DFT results

Fe13Ge2 (C2/m, no. 12) by r2SCAN meta-GGA => magnetic moment 2.22 Bohr magnetons per atom
Mn2Fe3Ga3 (C2/m, no. 12) by r2SCAN meta-GGA => magnetic moment 0.33 Bohr magnetons per atom
CaTi2N3 (Immm, no. 71) by r2SCAN meta-GGA => magnetic moment 0.00 Bohr magnetons per atom
CdAu2SiSeS3 (Cm, no. 8) by HSE06 hybrid DFT => magnetic moment 0.00 Bohr magnetons per atom
AgMg2GaTe4 (I-4, no. 82) by r2SCAN+rVV10 => magnetic moment 0.00 Bohr magnetons per atom
NaCuO (I4/mmm) by r2SCAN meta-GGA => magnetic moment 0.00 Bohr magnetons per atom
Sc4Ni3Si (Pmm2) by r2SCAN meta-GGA => magnetic moment 0.00 Bohr magnetons per atom
ordered Hg0.5Cd0.25Zn0.25S (I-42m, no. 121) by r2SCAN+rVV10 => magnetic moment 0.00 Bohr magnetons per atom
TaVO4 (Cmmm) by HSE06 hybrid DFT => magnetic moment 0.00 Bohr magnetons per atom
ZnSnO2 (C2/m) by r2SCANh => magnetic moment 0.00 Bohr magnetons per atom
Sr2Ga3 (Immm) by r2SCAN meta-GGA => magnetic moment 0.00 Bohr magnetons per atom
LaNi2Al3 (Cmcm, no. 63) by r2SCAN meta-GGA => magnetic moment 0.00 Bohr magnetons per atom